r2SCAN gives orthorhombic Fe4Ni (Fmmm) an electronic DOS in a window of about ±0.4 eV centered on the Fermi energy of 0.736 states/eV per atom, a spin polarisation near the Fermi level of -64.04 % and a maximum local spin moment of 2.794 μB. LDA gives orthorhombic PdNiSi2(010) (Pmc21) (11.7 Å thick film) (remark: doubtful: it includes the strain energy of another functional's geometry) a γ_surf of 2.27 J m⁻². PBEsol gives hexagonal ordered CuTe0.5Se0.5(11-20) (P-6m2) (8.1 Å thick film) a work function Φ of 5.11 eV. revPBE+D3(BJ) gives MgZn5O6 (C2) (remark: doubtful: it includes the strain energy of another functional's geometry) a formation energy of -1.55 eV atom⁻¹. LDA gives a nanosheet of rhombohedral LaYGeI2 (R3m) (2 ML) (remark: doubtful) an EA of 4.68 eV. PBE predicts that monoclinic ordered Zr0.5Ti0.5O2 (Pc) has a volume per atom of 11.2 Å3/atom. PET-MAD-S 1.6 (machine-learned potential) gives the As_S defect in hexagonal HfReS2Se2 (P-6m2) (1 of 8 replaced) (remark: doubtful: it includes the strain energy of another functional's geometry) a substitution energy of 0.39 eV. PBE gives cubic ordered Sn0.125Si0.875 (P-43m) a B0 of 78 GPa. r²SCAN+D3(BJ) gives a nanosheet of trigonal BiTeI (bismuth telluroiodide) (P3m1) (2 ML) (remark: doubtful) an EA of 4.71 eV. LDA predicts that the As_C defect (next to 4 Mo) in trigonal MoSiC2 (P3m1) (1 of 16 replaced) has a lattice parameter a of 3.082 angstrom, a unit-cell edge length c of 11.23 angstrom, an average distance from the dopant site to its 4 nearest neighbors of 2.413 angstrom and a volume change per atom of 2.919 %. MACE-MPA-0 (machine-learned potential) predicts that trigonal AlCu2InO4(11-20) (P-3m1) (7.8 Å thick film) has a γ_surf of 0.71 J m⁻². PBE gives a (001)-oriented surface of tetragonal Cu2Sb (dicopper antimonide) (P4/nmm) (6.1 Å thick film) a work function Φ of 4.75 eV.